[WC] S1 Sc4 Te5 (P-1), Se_{Te} (site 1 of 3), site fraction 1/15 (remark: doubtful: it includes the strain energy of another functional's geometry): substitution energy = -0.8 eV